DFT results

Calculations on a Zn atom (bonded to 3 O; to 4 O without the defect; 2.04 Å from the defect) at an O vacancy (charge 0; the missing O was bonded to 1 In and 3 Zn; nearest metals In at 1.9 Å, Zn at 2.0 Å, Zn at 2.5 Å, Zn at 2.6 Å and Zn at 3.3 Å) in amorphous indium-zinc oxide (1:2 In:Zn) with r2SCAN (remark: such values missed their lab check; a learned potential made the glass; the structure isn't a minimum in HSE06; includes a lasting rearrangement of the glass) yield a ⁶⁷Zn NQCC (C_Q) of -7.7 MHz and an asymmetry parameter of the nuclear quadrupole interaction of 0.74.

With r2SCAN, we obtain for a Zn atom (bonded to 4 O; 3.42 Å from the defect) at an O vacancy holding one H (charge +1; as H on metal; the missing O was bonded to 1 Ga and 2 Zn; nearest metals Ga at 1.7 Å, Zn at 1.9 Å, Zn at 2.9 Å, Ga at 3.4 Å and Zn at 3.4 Å) in In-Ga-Zn oxide (amorphous, 1:1:4 metal atomic ratio) (remark: such values missed their lab check; a learned potential made the glass) a ⁶⁷Zn NQCC (C_Q) of -18.1 MHz and an asymmetry parameter of the nuclear quadrupole interaction of 0.68.

With LAK on r²SCAN geometries, we obtain for a Zn atom (bonded to 5 O; to 4 O without the defect; 2.29 Å from the defect) at interstitial H (charge -1; as a hydroxyl; nearest metals Zn at 2.1 Å, Zn at 2.3 Å, Ga at 2.3 Å, In at 2.7 Å and In at 3.0 Å) in In-Ga-Zn oxide (amorphous, 2:1:1 metal atomic ratio) (remark: such values missed their lab check; a learned potential made the glass; it may ionize in a larger cell; metals trap two of the electrons, and in HSE06 such forms are almost never as stable as charge +1) a ⁶⁷Zn NQCC (C_Q) of 18.0 MHz.

Calculations on a Zn atom (bonded to 4 O at 1.94 to 2.08 Å) in amorphous InGaZnO4 of low density (5.24 g/cm³) (defect-free, quenched sample 8) with r²SCAN with semicore states (remark: such values missed their lab check; a learned potential made the glass) yield a ⁶⁷Zn NQCC (C_Q) of 22.0 MHz.

With r2SCAN, we obtain for a Zn atom (bonded to 4 O; 3.95 Å from the defect) at interstitial H (charge -1; as H on metal; nearest metals In at 1.7 Å, Ga at 2.6 Å, Zn at 2.7 Å, Ga at 2.8 Å and Zn at 3.1 Å) in amorphous In-Ga-Zn oxide (In:Ga:Zn = 2:1:3) (remark: such values missed their lab check; a learned potential made the glass; usually not the lowest form at this charge; includes a lasting rearrangement of the glass) a ⁶⁷Zn NQCC (C_Q) of 24.3 MHz and an asymmetry parameter of the nuclear quadrupole interaction of 0.74.

With r2SCAN, we obtain for a Zn atom (bonded to 5 O; to 4 O without the defect; 2.91 Å from the defect) at an O vacancy (charge +2; the missing O was bonded to 1 In and 4 Zn; nearest metals Zn at 2.0 Å, Zn at 2.0 Å, In at 2.3 Å, Zn at 2.8 Å and Zn at 2.9 Å) in amorphous indium-zinc oxide (1:3 In:Zn) (remark: such values missed their lab check; a learned potential made the glass; the sign means little, as η is near 1) a ⁶⁷Zn NQCC (C_Q) of -16.9 MHz and an asymmetry parameter of the nuclear quadrupole interaction of 1.

Calculations on a Zn atom (bonded to 4 O; 2.38 Å from the defect) at interstitial H (charge -1; as a hydroxyl; nearest metals Zn at 2.4 Å, Zn at 2.4 Å, Zn at 2.6 Å, In at 2.6 Å and In at 2.7 Å) in In-Ga-Zn oxide (amorphous, 3:1:2 metal atomic ratio) with LAK on r²SCAN geometries (remark: such values missed their lab check; a learned potential made the glass; it may ionize in a larger cell; metals trap two of the electrons, and in HSE06 such forms are almost never as stable as charge +1) yield a ⁶⁷Zn NQCC (C_Q) of 11.4 MHz.

Calculations on a Zn atom (bonded to 5 O at 1.95 to 2.24 Å) in amorphous indium-zinc oxide (1:5 In:Zn) (defect-free, quenched sample 2) with LAK on r²SCAN geometries (remark: such values missed their lab check; a learned potential made the glass) yield a ⁶⁷Zn NQCC (C_Q) of -18.5 MHz.

With r2SCAN, we obtain for a Zn atom (bonded to 4 O at 1.95 to 2.04 Å) (the lower in coupling of 2 such) in In-Ga-Zn oxide (amorphous, 5:1:6 metal atomic ratio) (defect-free, quenched sample 4) (remark: such values missed their lab check; a learned potential made the glass) a ⁶⁷Zn NQCC (C_Q) of 10.3 MHz and an asymmetry parameter of the nuclear quadrupole interaction of 0.26.

With LAK on r²SCAN geometries, we obtain for a Zn atom (bonded to 4 O; 2.80 Å from the defect) at interstitial H (charge +1; as a hydroxyl; nearest metals Ga at 2.4 Å, Ga at 2.7 Å, In at 2.7 Å, Zn at 2.8 Å and Ga at 2.9 Å) in amorphous In-Ga-Zn oxide (In:Ga:Zn = 2:3:1) (remark: such values missed their lab check; a learned potential made the glass) a ⁶⁷Zn NQCC (C_Q) of -23.5 MHz.

With r²SCAN with semicore states, we obtain for a Zn atom (bonded to 4 O at 1.96 to 2.04 Å) in amorphous In-Ga-Zn oxide (In:Ga:Zn = 2:1:2) (defect-free, quenched sample 3) (remark: such values missed their lab check; a learned potential made the glass) a ⁶⁷Zn NQCC (C_Q) of 11.3 MHz.

With HSE06 on r²SCAN geometries, we obtain for a Zn atom (neighbours O at 1.85, 1.88 and 1.91 Å; nearest metal Zn at 3.04 Å; 2.62 Å from the defect) at an O vacancy (charge +2; the missing O was bonded to 1 Ga and 3 Zn; nearest metals Ga at 2.1 Å, Zn at 2.4 Å, Zn at 2.4 Å, Zn at 2.6 Å and Zn at 2.9 Å) in In-Ga-Zn oxide (amorphous, 1:3:6 metal atomic ratio) (remark: such values missed their lab check; a learned potential made the glass; includes a lasting rearrangement of the glass) a ⁶⁷Zn NQCC (C_Q) of 59.2 MHz and an asymmetry parameter of the nuclear quadrupole interaction of 0.11.